LDA run on Ba2OsInO6 [Fm-3m] (remark: not the ground state) finished: maximum local spin moment = 1.561 Bohr magnetons
PBEsol run on La2YTiO6 [P3m1] (remark: doubtful) finished: maximum local spin moment = 0.838 Bohr magnetons
PBE run on FeGaAl2 [P42/mnm] finished: maximum local spin moment = 0.000 Bohr magnetons
AM05 run on Mn3CuF8 [P2/m] finished: maximum local spin moment = 4.557 Bohr magnetons
r2SCAN run on NbZr2TiO8 [C2/m] finished: maximum local spin moment = 0.486 Bohr magnetons
PBEsol run on Rb4CrPtF12 [R-3m], on the lattice of K4CrPtF12 finished: maximum local spin moment = 2.045 Bohr magnetons
r2SCAN run on Cr2O3 [R-3c] finished: maximum local spin moment = 2.795 Bohr magnetons; vs measured: ordered moment = 2.8 μB (for Cr, 4.2 K)
PBEsol run on Cu2TiSnO6 [R3] finished: maximum local spin moment = 0.631 Bohr magnetons
PBE run on SrMn2O4 [C2/c], +0.5% strain applied along the [100] axis finished: maximum local spin moment = 2.945 Bohr magnetons, ΔE vs. the undeformed cell = 0.051 meV/atom, σ_uniaxial (tensile > 0) = 0.286 GPa
r2SCAN run on Rb2Ni2V4O13 [C2/m] finished: maximum local spin moment = 1.650 Bohr magnetons
HSE03 run on rhombohedral iron(III) fluoride [R-3c], +3% equibiaxial strain in (0001) finished: maximum local spin moment = 4.136 Bohr magnetons; vs measured: unstrained FeF3 (rhombohedral, R-3c): ordered moment = 4.45 μB (for Fe, neutron diffraction)
PBE+U run on Ag2Zr2CrF14 [C2] finished: maximum local spin moment = 2.900 Bohr magnetons